Calculated properties

* CScTeY (P6_3mc): DFT-r2SCAN imaginary part of the dielectric constant due to interband transitions at 3 eV 7.4, imaginary part of the dielectric constant due to interband transitions at 5 eV 8.8
* BiGeTe3 (P-31m): r2SCAN+rVV10 ⟨q_Bader⟩(Bi) 0.79 e, ⟨q_Bader⟩(Ge) 0.34 e, ⟨q_Bader⟩(Te) -0.38 e